1. ZnPt₂Sc in P6₃/mmc, neutral scandium self-interstitial (Scᵢ), 32 atoms per supercell, pure elements as reference: PET-MAD-S 1.6 (machine-learned potential) formation energy -0.93 eV
2. AuSiAs in P1, neutral silicon vacancy defect (Vac_Si), 36 atoms per supercell, pure elements as reference: HSE06 (remark: doubtful: it includes the strain energy of another functional's geometry) formation energy 3.12 eV
3. In₃YN₄ in Pm3̄m, neutral indium vacancy defect (Vac_In), 32 atoms per supercell, pure elements as reference: r2SCAN formation energy 4.24 eV
4. ZrHf₂Al₄C₆ in R3̄m, neutral hydrogen at an interstitial site (Hᵢ), 52 atoms per supercell, pure elements as reference: PBEsol formation energy -0.20 eV